Computed values

DFT (LDA) predicts that the (100) face of ZrTi2N3 in C2/m, no. 12 (19.6 Å film) has a density of states within about 0.2 eV of the Fermi energy of 0.378 states/eV per atom.

PBE+D3(BJ) gives the (001) face of indium (In) in Cmce, no. 64 (10.1 Å film) (remark: doubtful) a density of states within about 0.2 eV of the Fermi energy of 0.474 states/eV per atom.

WC gives a (100) film of Te (about 11 Å thick, with Se for the outermost Te) (remark: doubtful) a density of states within about 0.2 eV of the Fermi energy of 0.466 states/eV per atom.

DFT-r2SCAN predicts that the (110) face of Ti2CN in P4/mmm, no. 123 (10.7 Å film) has a density of states within about 0.2 eV of the Fermi energy of 0.311 states/eV per atom.

DFT-PBEsol gives the (001) face of MnFe6 in C2/m, no. 12 (21.6 Å film) (remark: doubtful) a density of states within about 0.2 eV of the Fermi energy of 1.792 states/eV per atom.

WC gives the (100) face of PdNiSi2 in P21, no. 4 (13.6 Å film) a density of states within about 0.2 eV of the Fermi energy of 0.359 states/eV per atom.

DFT-PBE gives the (010) face of W2GeSi3 in Amm2, no. 38 (11.5 Å film) a density of states within about 0.2 eV of the Fermi energy of 0.564 states/eV per atom.

DFT-PBE gives the (010) face of TaWSi4 in Cmmm, no. 65 (8.0 Å film) a density of states within about 0.2 eV of the Fermi energy of 0.373 states/eV per atom.

DFT-PBEsol predicts that L21 MnNi2Ge has a density of states within about 0.2 eV of the Fermi energy of 0.660 states/eV per atom, an average electron speed at the Fermi level of 4.048 10⁵ m/s, a spin polarisation near the Fermi level of -25.38 % and a maximum atom-resolved spin moment of 3.247 μB.

WC predicts that the (100) face of ThCr2Si2-type LaPd2As2 (4.3 Å film) has a density of states within about 0.2 eV of the Fermi energy of 0.543 states/eV per atom.

DFT-PBEsol gives a film with its surfaces parallel to the (100) planes of AgCu2Sn (about 9 Å thick (on the ordered crystal's own axes), with Al for the outermost Sn) a density of states within about 0.2 eV of the Fermi energy of 0.375 states/eV per atom.

DFT-PBE predicts that WMoN2 in I4mm, no. 107 has a density of states within about 0.2 eV of the Fermi energy of 0.478 states/eV per atom and an average electron speed at the Fermi level of 3.605 10⁵ m/s.

DFT-r2SCAN predicts that the (001) surface of CoNiSi4 in C2/m (6.4 Å film) has a density of states within about 0.2 eV of the Fermi energy of 0.380 states/eV per atom.

DFT-PBE gives the (100) surface of ZrCoH3 in Cmcm (3.5 Å film) a density of states within about 0.2 eV of the Fermi energy of 0.381 states/eV per atom, a spin polarisation near the Fermi level of -6.52 % and a maximum atom-resolved spin moment of 1.161 μB.

LDA (VWN) predicts that the (0001) face of germanium (Ge) in P63/mmc, no. 194 (17.4 Å film) has a density of states within about 0.2 eV of the Fermi energy of 0.380 states/eV per atom.

DFT-PBEsol gives a (001) film of NiFe (about 9 Å thick ({10-10} on the underlying hexagonal axes)) a density of states within about 0.2 eV of the Fermi energy of 0.778 states/eV per atom, a spin polarisation near the Fermi level of -54.31 % and a maximum atom-resolved spin moment of 2.792 μB.